compound; space group; system; functional; strain energy per atom [meV atom⁻¹]; mean in-plane normal stress in the tension-positive convention [GPa]
Mg2In2O5; P63/mmc; +2% biaxial strain in the (11-20) plane; GGA-PBE; 5.261; 3.329